Computed values

1. the reaction HCl* + O* → OH* + Cl* on Ru(0001) precovered with 9.8 O per nm², 1.02 nm² cell: RPBE//rev-vdW-DF2 (remark: not checked against measurements) Δ_rE for separately adsorbed species -0.53 eV
2. clean niobium (110) surface, ordered monolayer of the thiol C6H6S (R-SH → RS* + ½ H2, R = phenyl), grafting density 3.72 molecules/nm², 2 per simulation cell: optB88-vdW on rev-vdW-DF2 geometries (remark: not checked against measurements; noisy by about 0.05 eV) bare-substrate work function 4.70 eV
3. cubic diamond (C), Ag_{C} defect, charge +2, spin 1/2, about C3v symmetry, nucleus: C with 4 C at 1.52 to 1.54 Å, 5.45 Å from the atom with the most spin, mean of 3 alike: PBEsol on HSE06 geometries carbon-13 contact hyperfine coupling 5.84 MHz, anisotropic ¹³C HFC A_aniso (A∥ = A_iso + 2A_aniso) 1.11 MHz, net unpaired spin inside the atomic Voronoi polyhedron 0.008 electrons
4. bare Pt(111) surface, Cl atom (bonded to 3 Pt of the surface) of the adsorbed product of the step MoOCl4 → MoOCl3* + Cl*, coverage 0.94 × 10¹⁴ cm⁻²: r2SCAN ΔSCF on r2SCAN+rVV10 geometries (remark: not checked against measurements; the program warned about the relaxation's electronic state; the product may have lower forms) Cl 2p3/2 BE shift (after adding the work function of the surface without adsorbates, reference: Cl attached to Mo in MoOCl4 vapor) -1.52 eV, Cl 2p3/2 BE shift, initial-state part (adsorbate-free surface WF added, reference: Cl bonded to Mo in gas-phase MoOCl4) 1.28 eV, Cl 2p3/2 BE shift due to final-state effects, referenced to Cl bound to Mo in MoOCl4 vapor (WF of the adsorbate-free surface added to the BE) -2.80 eV
5. Si-rich a-SiN:H with 13 at.% H (Si52N56H16 model), reaction Si-H + NH3 → Si-NH2 + H2 of one molecule with one Si-H bond, at one 1.49 Å bond picked for a low product, with the attacked Si bonded to 1 H, 2 N and 1 Si, and the leaving H to 1 Si, at the transition state: r2SCAN+rVV10 (remark: the glass is a bond-switching model) attacked-Si Bader charge 2.51 e, q_Bader(leaving H) -0.50 e, Bader charge of the nitrogen from the molecule -1.50 e, q_Bader(transferred H) 0.35 e
6. bixbyite In2O3 [Ia-3], C_{O} defect, charge +3, spin 1/2, about C1 symmetry, nucleus: In with 5 O at 2.09 to 2.14 Å, 3.64 Å from the atom with the most spin: hybrid DFT (HSE06) (remark: this charge is never the stable one) quadrupolar coupling constant C_Q of ¹¹⁵In 227 MHz, electric field gradient asymmetry parameter 0.36, net unpaired spin inside the atomic Voronoi polyhedron 0.003 electrons, s-projected spin magnetization within the atom's PAW sphere 0.002 electrons
7. isolated In adatom on Ir(111) at an A step (square microfacet): transition-state theory on PBEsol with r2SCAN+rVV10's prefactor (remark: the same calculation in r2SCAN+rVV10 missed its lab check on barriers) single-path hop rate of a step-attached adatom along the step foot at 25 °C 6400 s⁻¹, single-path hop rate of a step-attached adatom along the step foot at 100 °C 360000 s⁻¹, single-path hop rate of a step-attached adatom along the step foot at 250 °C 3.5e+07 s⁻¹, single-path hop rate of a step-attached adatom along the step foot at 400 °C 4.5e+08 s⁻¹
8. clean monoclinic HfO2(001) surface, N atom (bonded to N, and to O and Hf of the surface) of intact adsorbed N2O, coverage 0.95 × 10¹⁴ cm⁻²: PBEsol ΔSCF on r2SCAN+rVV10 geometries (remark: not checked against measurements; the surface is metastable, as it has a lower form; less sure, as electrons probably drifted into a level that the hole pulls down) BE(N 1s) − BE(N 1s, N bonded to N in N2O gas) -1.50 eV
9. α-cristobalite SiO2(101) with 4.9 single silanols per nm², band of the rock of CH3 bonded to Si (the highest in wavenumber of 3 such; 3 modes per cell) at the reacting site before the step O-SiMe3* + AlMe3 → O-AlMe2* + SiMe4 (earlier: SiMe3(NMe2) binds at O-H and loses NMe2 as HNMe2), 1.6 nm² cell: DFT-PBEsol (remark: not checked against measurements) surface-normal component of the infrared intensity per cell 40 km/mol
10. Ta_Hf paired with N_O at the 180° ferroelectric domain wall on (100) in Pca2₁-HfO2, tetragonal mode flipped across the wall, polar layers aligned, charge state 0, fractional positions (0, 0, 0) and (0.25, -0.25, 0.25) in the non-polar parent cell, O site of coordination 3, 1 defect per 51 Å² of wall: r2SCAN+rVV10 smallest N bond length, lower-energy domain 1.91 Å, N Bader charge in the more stable domain -1.61 e
11. one boron atom on suspended defect-free monolayer 1H-WS2, at its landing spot on the sheet: HSE06-D3(BJ) on r2SCAN+rVV10 geometries (remark: bonds of the sheet break open) total magnetic moment 1 μB, calculated Γ–Γ electronic gap with 81 membrane atoms per supercell 1.48 eV
12. pristine Co(0001), band of the bend of CH bonded to two C (the 2nd highest in wavenumber of 3 such; one mode per cell) at the reacting site after the step aniline → NHPh* + H* (aniline dissociates at a bond to H), slab model with a cell area of 0.8 nm²: r2SCAN+rVV10 (remark: such values missed their lab check in r2SCAN+rVV10; the product may have lower forms) harm. freq. 885 cm^-1